{"compound": "cubic LuCu4In", "space_group": "F-43m", "system": "+2.4% biaxial strain in the (001) plane", "method": "DFT (r2SCAN)", "density of electronic states g(E) within roughly 0.2 eV on either side of the Fermi level [states/eV per atom]": 0.105, "energy relative to the unstrained structure [meV/atom]": 10.09, "mean biaxial stress (tension positive) [GPa]": 4.342}
{"compound": "Cu3Au-type Pt3In", "system": "+0.75% uniaxial strain along [111]", "method": "optB88-vdW", "density of electronic states g(E) within roughly 0.2 eV on either side of the Fermi level [states/eV per atom]": 0.816, "Fermi-surface average of vF [10⁵ m/s]": 3.728, "energy relative to the unstrained structure [meV/atom]": 0.627, "uniaxial normal stress (compression negative) [GPa]": 1.515}
{"compound": "tetragonal Au2AgZn", "space_group": "P4/mmm", "method": "DFT (r2SCAN)", "density of electronic states g(E) within roughly 0.2 eV on either side of the Fermi level [states/eV per atom]": 0.253, "Fermi-surface average of vF [10⁵ m/s]": 12.06, "direction-averaged ωp [eV]": 8.616, "basal-plane Drude plasma energy ħω_p [eV]": 8.955, "unscreened plasma frequency along c [eV]": 7.893, "orientation-averaged ρλ product [10⁻¹⁶ Ω m²]": 9.066}
{"compound": "Ta3Cr2", "space_group": "R-3m", "method": "DFT (PBEsol)", "density of electronic states g(E) within roughly 0.2 eV on either side of the Fermi level [states/eV per atom]": 0.845, "GH [GPa]": 67.13, "modulus of elasticity (Hill average) [GPa]": 183.3, "elastic modulus C11 [GPa]": 301.6, "elastic modulus C12 [GPa]": 192.9, "elastic modulus C13 [GPa]": 193.1}
{"compound": "tetragonal EuAg3Ga", "space_group": "I4mm", "method": "DFT (r2SCAN)", "density of electronic states g(E) within roughly 0.2 eV on either side of the Fermi level [states/eV per atom]": 0.684, "spin polarisation of the electronic states near the Fermi level [%]": 43.93, "maximum spin magnetic moment on a single atom [Bohr magnetons]": 6.914}
{"compound": "α-titanium", "space_group": "P6_3/mmc", "system": "-1% uniaxial strain along [11-20]", "method": "hybrid DFT (HSE06)", "density of electronic states g(E) within roughly 0.2 eV on either side of the Fermi level [states/eV per atom]": 0.567, "Fermi-surface average of vF [10⁵ m/s]": 4.179, "energy relative to the unstrained structure [meV/atom]": 0.795, "uniaxial normal stress (compression negative) [GPa]": -1.570}
{"compound": "cubic IrGa2", "space_group": "Fm-3m", "method": "DFT (r2SCAN)", "density of electronic states g(E) within roughly 0.2 eV on either side of the Fermi level [states/eV per atom]": 0.410, "Fermi-surface average of vF [10⁵ m/s]": 9.089, "GH [GPa]": 26.98, "modulus of elasticity (Hill average) [GPa]": 76.47, "elastic modulus C11 [GPa]": 181.6, "elastic modulus C12 [GPa]": 140.5}
{"compound": "hexagonal CuAg4In3", "space_group": "P-6m2", "system": "on the lattice of AuAg4In3", "method": "DFT (PBEsol)", "remark": "doubtful", "density of electronic states g(E) within roughly 0.2 eV on either side of the Fermi level [states/eV per atom]": 0.379}
{"compound": "trigonal Mo2Al", "space_group": "P-3m1", "method": "MS2", "density of electronic states g(E) within roughly 0.2 eV on either side of the Fermi level [states/eV per atom]": 0.482, "Fermi-surface average of vF [10⁵ m/s]": 5.994}
{"compound": "hexagonal SrPt3Zn2", "space_group": "P6/mmm", "method": "PBEsol+SOC", "density of electronic states g(E) within roughly 0.2 eV on either side of the Fermi level [states/eV per atom]": 0.362}
{"compound": "Y4Au3Cd", "space_group": "P4/mmm", "method": "vdW-DF2", "density of electronic states g(E) within roughly 0.2 eV on either side of the Fermi level [states/eV per atom]": 0.732}
{"compound": "orthorhombic Ti2GaGe3", "space_group": "Amm2", "system": "+2.4% biaxial strain in the (001) plane", "method": "WC", "density of electronic states g(E) within roughly 0.2 eV on either side of the Fermi level [states/eV per atom]": 0.359}
{"compound": "GePb2C2Sn", "space_group": "I-4m2", "method": "AM05", "density of electronic states g(E) within roughly 0.2 eV on either side of the Fermi level [states/eV per atom]": 0.437}
{"compound": "orthorhombic Mg2La3In", "space_group": "Cmmm", "method": "SG4", "remark": "doubtful: the average over energy may be far from the value at the Fermi level itself, and can even change the other way", "density of electronic states g(E) within roughly 0.2 eV on either side of the Fermi level [states/eV per atom]": 1.070}
{"compound": "Mo3Ir", "space_group": "Pm-3n", "system": "at 2.5 GPa", "method": "AM05", "density of electronic states g(E) within roughly 0.2 eV on either side of the Fermi level [states/eV per atom]": 1.082}
{"compound": "orthorhombic LaZnGe", "space_group": "Imma", "method": "hybrid DFT (HSE06)", "density of electronic states g(E) within roughly 0.2 eV on either side of the Fermi level [states/eV per atom]": 0.465}
{"compound": "orthorhombic Mn2B2Si", "space_group": "Cmmm", "system": "-0.8% biaxial strain in the (001) plane", "method": "DFT (r2SCAN)", "density of electronic states g(E) within roughly 0.2 eV on either side of the Fermi level [states/eV per atom]": 0.348, "energy relative to the unstrained structure [meV/atom]": 2.335, "mean biaxial stress (tension positive) [GPa]": -5.666}
{"compound": "Mn4GaC", "space_group": "I422", "method": "hybrid DFT (HSE06)", "remark": "not the ground state; doubtful", "density of electronic states g(E) within roughly 0.2 eV on either side of the Fermi level [states/eV per atom]": 0.472}
{"compound": "orthorhombic TaNbAsN", "space_group": "Pmm2", "method": "DFT-LDA", "density of electronic states g(E) within roughly 0.2 eV on either side of the Fermi level [states/eV per atom]": 0.135}
{"compound": "tetragonal BaMgIn3", "space_group": "I-4m2", "system": "-0.5% biaxial strain in the (001) plane", "method": "DFT (r2SCAN)", "density of electronic states g(E) within roughly 0.2 eV on either side of the Fermi level [states/eV per atom]": 0.301, "energy relative to the unstrained structure [meV/atom]": 0.361, "mean biaxial stress (tension positive) [GPa]": -0.400}
{"compound": "tetragonal MgTiZn", "space_group": "P4/nmm", "system": "on the lattice of MgHfZn", "method": "DFT (PBEsol)", "density of electronic states g(E) within roughly 0.2 eV on either side of the Fermi level [states/eV per atom]": 0.729}
{"compound": "tetragonal Y2PdAg", "space_group": "P4/mmm", "system": "+2% biaxial strain in the (110) plane", "method": "optB88-vdW", "density of electronic states g(E) within roughly 0.2 eV on either side of the Fermi level [states/eV per atom]": 0.788, "mean biaxial stress (tension positive) [GPa]": 2.070}
{"compound": "tetragonal ScCoFeGe2", "space_group": "I-4m2", "system": "-0.75% biaxial strain in the (001) plane", "method": "DFT-LDA", "density of electronic states g(E) within roughly 0.2 eV on either side of the Fermi level [states/eV per atom]": 0.667, "energy relative to the unstrained structure [meV/atom]": 1.481, "mean biaxial stress (tension positive) [GPa]": -1.754}
{"compound": "monoclinic ordered AuBr1.5Cl0.5", "space_group": "Pm", "system": "at 8 GPa", "method": "r2SCAN+D3(BJ)", "density of electronic states g(E) within roughly 0.2 eV on either side of the Fermi level [states/eV per atom]": 0.473}